Calculated properties

According to PBEsol, Ru3Ir (Imm2) (+0.8% biaxial strain in the (100) plane) has an electronic density of states near the Fermi level (within about 0.2 eV) of 0.804 states/eV per atom, an average electron speed at the Fermi level of 5.958 10⁵ m/s, an E_strained − E_unstrained of 3.988 meV/atom and a mean in-plane stress σ∥ (positive = tensile) of 5.884 GPa.